Crystal, Symmetry, Method, Result
TiV3P6O24, R3, r2SCAN+U, effective hole mass along the crystallographic c axis 42 m_0
Bi3Au11, Immm, r2SCAN, formation enthalpy 0.1 eV/atom
Ru6Zr2C, Fm-3m, r2SCAN, N_4d(EF) of Zr in states/(eV·Zr atom) 0.36; N_4d(EF) of Ru in states/(eV·Ru atom) 0.77; N_2p(EF) of C in states/(eV·C atom) 0.13
Al4Ga3Ba2Si, P-4m2, r2SCAN, Ba 5p orbital occupancy per atom 5.9; occupied Ba 5p band center relative to the Fermi level -13.72 eV; Ga 4s orbital occupancy per atom 1.1; occupied Ga 4s band center relative to the Fermi level -6.59 eV; Ga 4p orbital occupancy per atom 2.6; occupied Ga 4p band center relative to the Fermi level -2.87 eV